Computed values

Crystal, Space group, Functional, Result
AgNO3, R3c, r2SCAN meta-GGA, electron occupation of the 4d subshell per silver atom 9.9; occupied Ag 4d band centre relative to the VBM -1.23 eV; electron occupation of the 2p subshell per nitrogen atom 1.8; occupied N 2p band centre relative to the VBM -8.64 eV; electron occupation of the 2p subshell per oxygen atom 4.5; occupied O 2p band centre relative to the VBM -4.23 eV
orthorhombic ordered La2Se2.5S0.5, No. 71, r2SCAN+rVV10, electron occupation of the 5d subshell per lanthanum atom 1.7; electron occupation of the 4f subshell per lanthanum atom 0.2; occupied La 4f band centre relative to the VBM -0.98 eV; electron occupation of the 4p subshell per selenium atom 4.7; occupied Se 4p band centre relative to the VBM -1.33 eV; electron occupation of the 3p subshell per sulfur atom 4.8
monoclinic La3RhAu2, No. 12, r2SCAN meta-GGA, electron occupation of the 5d subshell per gold atom 9.6; Au 5d-band center vs. E_F (occupied states) -5.13 eV
tetragonal Ca2RhPt4Ge3, No. 115, r2SCAN meta-GGA, electron occupation of the 4p subshell per germanium atom 3.0; Ge 4p-band center vs. E_F (occupied states) -4.15 eV
tetragonal ScGa2, No. 141, r2SCAN meta-GGA, electron occupation of the 3d subshell per scandium atom 2.0; Sc 3d-band center vs. E_F (occupied states) -1.72 eV; electron occupation of the 4s subshell per gallium atom 1.1; Ga 4s-band center vs. E_F (occupied states) -6.12 eV; electron occupation of the 4p subshell per gallium atom 2.1; Ga 4p-band center vs. E_F (occupied states) -3.05 eV
NaGa(SO4)2, C2/m, r2SCAN meta-GGA, electron occupation of the 2p subshell per oxygen atom 4.9; occupied O 2p band centre relative to the VBM -3.05 eV
C12H14CuN4O4, P21, r2SCAN+rVV10, electron occupation of the 2p subshell per nitrogen atom 3.4; occupied N 2p band centre relative to the VBM -5.57 eV; electron occupation of the 1s subshell per hydrogen atom 0.7; occupied H 1s band centre relative to the VBM -6.09 eV
monoclinic Ca2MgUS6, No. 14, r2SCAN meta-GGA, electron occupation of the 6d subshell per uranium atom 3.0; electron occupation of the 5f subshell per uranium atom 2.8; occupied U 5f band centre relative to the VBM -1.09 eV; electron occupation of the 3p subshell per sulfur atom 4.8; occupied S 3p band centre relative to the VBM -1.64 eV
tetragonal AgAu2Zn5, No. 139, r2SCAN meta-GGA, electron occupation of the 4d subshell per silver atom 9.9; Ag 4d-band center vs. E_F (occupied states) -5.58 eV; electron occupation of the 5d subshell per gold atom 9.8; Au 5d-band center vs. E_F (occupied states) -5.28 eV; electron occupation of the 3d subshell per zinc atom 10; Zn 3d-band center vs. E_F (occupied states) -7.99 eV
CsHSO4, P21/c, r2SCAN meta-GGA, electron occupation of the 2p subshell per oxygen atom 4.9; occupied O 2p band centre relative to the VBM -2.69 eV
BaPuV2O8, C2/m, r2SCAN+U, electron occupation of the 5p subshell per barium atom 5.9; occupied Ba 5p band centre relative to the VBM -10.70 eV; electron occupation of the 6d subshell per plutonium atom 1.3; occupied Pu 6d band centre relative to the VBM -3.48 eV; electron occupation of the 5f subshell per plutonium atom 4.7; occupied Pu 5f band centre relative to the VBM -1.38 eV
trigonal Pb3Zn3V2PoO14, No. 150, r2SCAN meta-GGA, electron occupation of the 3d subshell per vanadium atom 3.0; occupied V 3d band centre relative to the VBM -3.11 eV; electron occupation of the 6p subshell per polonium atom 1.3; occupied Po 6p band centre relative to the VBM -4.71 eV; electron occupation of the 2p subshell per oxygen atom 5.0; occupied O 2p band centre relative to the VBM -2.22 eV
CaIn6Ga, P4/mmm, r2SCAN meta-GGA, electron occupation of the 5s subshell per indium atom 1.3; In 5s-band center vs. E_F (occupied states) -4.73 eV; electron occupation of the 5p subshell per indium atom 1.9; In 5p-band center vs. E_F (occupied states) -3.19 eV; electron occupation of the 4s subshell per gallium atom 1.4; Ga 4s-band center vs. E_F (occupied states) -4.96 eV
NaSrCuS2, P2/c, r2SCAN meta-GGA, electron occupation of the 3d subshell per copper atom 9.7; occupied Cu 3d band centre relative to the VBM -1.52 eV; electron occupation of the 3p subshell per sulfur atom 5.3; occupied S 3p band centre relative to the VBM -2.06 eV
monoclinic MnFe, No. 12, r2SCAN meta-GGA, electron occupation of the 3d subshell per manganese atom 5.7; Mn 3d-band center vs. E_F (occupied states) -2.71 eV; electron occupation of the 3d subshell per iron atom 6.7; Fe 3d-band center vs. E_F (occupied states) -2.77 eV
OsAsSe, P21/c, r2SCAN meta-GGA, electron occupation of the 5d subshell per osmium atom 7.0; occupied Os 5d band centre relative to the VBM -2.57 eV; electron occupation of the 4s subshell per arsenic atom 1.7; occupied As 4s band centre relative to the VBM -10.97 eV; electron occupation of the 4p subshell per arsenic atom 3.3; occupied As 4p band centre relative to the VBM -3.52 eV
orthorhombic CuAl, No. 63, r2SCAN meta-GGA, electron occupation of the 3d subshell per copper atom 9.7; Cu 3d-band center vs. E_F (occupied states) -3.99 eV; electron occupation of the 3p subshell per aluminum atom 2.5; Al 3p-band center vs. E_F (occupied states) -4.32 eV
LiEuSb, Pnma, r2SCAN+rVV10, electron occupation of the 5d subshell per europium atom 1.5; electron occupation of the 4f subshell per europium atom 6.9; Eu 4f-band center vs. E_F (occupied states) -0.31 eV; electron occupation of the 5s subshell per antimony atom 1.5; Sb 5s-band center vs. E_F (occupied states) -9.33 eV; electron occupation of the 5p subshell per antimony atom 4.1
monoclinic NaIn2PaBr8, No. 10, r2SCAN+rVV10, electron occupation of the 4p subshell per bromine atom 5.3; occupied Br 4p band centre relative to the VBM -3.07 eV
orthorhombic ScNbAs, No. 62, r2SCAN meta-GGA, electron occupation of the 3d subshell per scandium atom 1.9; Sc 3d-band center vs. E_F (occupied states) -1.76 eV; electron occupation of the 4d subshell per niobium atom 4.4; Nb 4d-band center vs. E_F (occupied states) -1.99 eV; electron occupation of the 4s subshell per arsenic atom 1.5; As 4s-band center vs. E_F (occupied states) -11.78 eV
V12AuGe3, Pmmm, r2SCAN meta-GGA, electron occupation of the 3d subshell per vanadium atom 4.0; V 3d-band center vs. E_F (occupied states) -1.56 eV; electron occupation of the 5d subshell per gold atom 9.4; Au 5d-band center vs. E_F (occupied states) -6.14 eV; electron occupation of the 4s subshell per germanium atom 1.4; Ge 4s-band center vs. E_F (occupied states) -9.67 eV
orthorhombic LiNbO3, No. 38, r2SCAN meta-GGA, electron occupation of the 4d subshell per niobium atom 2.5; occupied Nb 4d band centre relative to the VBM -3.62 eV; electron occupation of the 2p subshell per oxygen atom 4.9; occupied O 2p band centre relative to the VBM -2.20 eV
LaCoRuO6, P312, r2SCAN+U, electron occupation of the 5d subshell per lanthanum atom 1.0; La 5d-band center vs. E_F (occupied states) -3.77 eV; electron occupation of the 4f subshell per lanthanum atom 0.2; La 4f-band center vs. E_F (occupied states) -2.60 eV; electron occupation of the 3d subshell per cobalt atom 7.1; Co 3d-band center vs. E_F (occupied states) -2.68 eV
monoclinic Na3TeCl7, No. 8, r2SCAN+rVV10, electron occupation of the 5s subshell per tellurium atom 2.0; occupied Te 5s band centre relative to the VBM -10.48 eV; electron occupation of the 5p subshell per tellurium atom 2.6; electron occupation of the 3p subshell per chlorine atom 5.5; occupied Cl 3p band centre relative to the VBM -1.75 eV
tetragonal CaCd4F10, No. 139, r2SCAN meta-GGA, electron occupation of the 4d subshell per cadmium atom 10; occupied Cd 4d band centre relative to the VBM -4.61 eV; electron occupation of the 2p subshell per fluorine atom 5.8; occupied F 2p band centre relative to the VBM -1.59 eV
tetragonal Zr4CuAs, No. 124, r2SCAN meta-GGA, electron occupation of the 4d subshell per zirconium atom 3.1; Zr 4d-band center vs. E_F (occupied states) -1.53 eV; electron occupation of the 3d subshell per copper atom 9.6; Cu 3d-band center vs. E_F (occupied states) -3.48 eV; electron occupation of the 4s subshell per arsenic atom 1.5; As 4s-band center vs. E_F (occupied states) -11.98 eV
tetragonal ordered Ba0.5Sr0.5FeO3, No. 123, r2SCAN+U, electron occupation of the 5p subshell per barium atom 5.9; Ba 5p-band center vs. E_F (occupied states) -10.10 eV; electron occupation of the 3d subshell per iron atom 5.6; Fe 3d-band center vs. E_F (occupied states) -5.96 eV; electron occupation of the 2p subshell per oxygen atom 5.1; O 2p-band center vs. E_F (occupied states) -2.36 eV
monoclinic SrPtSb2, No. 11, r2SCAN+rVV10, electron occupation of the 5d subshell per platinum atom 9.1; Pt 5d-band center vs. E_F (occupied states) -3.87 eV; electron occupation of the 5s subshell per antimony atom 1.7; Sb 5s-band center vs. E_F (occupied states) -9.76 eV; electron occupation of the 5p subshell per antimony atom 3.7; Sb 5p-band center vs. E_F (occupied states) -3.49 eV
orthorhombic SmIrSb, No. 62, r2SCAN meta-GGA, electron occupation of the 5p subshell per antimony atom 3.4; Sb 5p-band center vs. E_F (occupied states) -3.89 eV
monoclinic V4Mo5, No. 12, r2SCAN meta-GGA, electron occupation of the 3d subshell per vanadium atom 3.9; V 3d-band center vs. E_F (occupied states) -1.66 eV; electron occupation of the 4d subshell per molybdenum atom 5.3; Mo 4d-band center vs. E_F (occupied states) -2.36 eV
n-decane (C10H22), -, r2SCAN+rVV10, electron occupation of the 2p subshell per carbon atom 3.3; occupied C 2p band centre relative to the VBM -2.83 eV; electron occupation of the 1s subshell per hydrogen atom 0.8; occupied H 1s band centre relative to the VBM -3.26 eV
triclinic C9H8MnO8, No. 2, r2SCAN+rVV10, electron occupation of the 2p subshell per oxygen atom 4.8; occupied O 2p band centre relative to the VBM -5.11 eV